DFT results

Calculations on In3AlAs2P2 (No. 156) with PBEsol yield a lowest optical phonon at the zone centre (negative if imaginary) of 40.04 cm⁻¹.
With HSE06, we obtain for LaAu5 (No. 191) a calculated band gap of 0.00 eV.
With HSE06, we obtain for HgSn4S5 (No. 166) (remark: doubtful: the gap is so narrow that the bands may be inverted) a hole mass (harmonic mean over directions) of 0.236 m_e.
With LDA, we obtain for Ta2NbWO6 (No. 146) a density of states within about 0.4 eV of the Fermi level of 0.581 states/eV per atom.
Calculations on ZrNi2Cu3 (No. 191) with r²SCAN+rVV10 yield an energy of formation of -0.18 eV/atom.
Calculations on CsLi2BiBr6 (No. 148) (+0.5% isotropic strain within the (10-10) plane) with PBEsol yield an energy relative to the unstrained cell of 0.137 meV/atom and a mean in-plane stress, positive in tension of 0.122 GPa.
With GAM, we obtain for CsRbHOCl (No. 1) an energy of formation of -1.49 eV/atom.
With HSE06, we obtain for Na2ScO6Br (No. 148) (lattice fixed to that of Na2ScO6I) a lowest optical phonon at the zone centre (negative if imaginary) of 57.17 cm⁻¹.
With PBEsol, we obtain for Mg5Au (P4/mmm) (remark: without LO-TO splitting) a top optical phonon of 256 cm-1.
With HSE06, we obtain for Nb2Al (No. 194) an energy of formation of -0.27 eV/atom.
Calculations on Sr3S2Te (No. 164) with PET-OMAD-S+D3(BJ) (machine-learned potential) (remark: without LO-TO splitting) yield a top optical phonon of 248 cm-1.
With r2SCAN, we obtain for Ag2Zn2TeO6 (No. 12) (at 16 GPa) (remark: without LO-TO splitting) a top optical phonon of 678 cm-1.
With MS0, we obtain for La2Ni3Ge (No. 187) a density of states within about 0.2 eV of the Fermi level of 0.659 states/eV per atom.
With r2SCAN, we obtain for BaZnO2 (barium zinc oxide) (No. 63) (+1% isotropic strain within the (010) plane) a longest distance from O to its first shell of neighbours of 2.020 Å and a strain normal to the (010) plane of -0.691 %.
With PBEsol, we obtain for SrCa3Ag6Al2 (No. 160) a bulk modulus of 63 GPa.
Calculations on NbFe4 (No. 139) with TM yield a density of states within about 0.2 eV of the Fermi level of 0.669 states/eV per atom, a spin polarisation near the Fermi level of 19.09 % and a largest spin moment on one atom of 2.498 μB.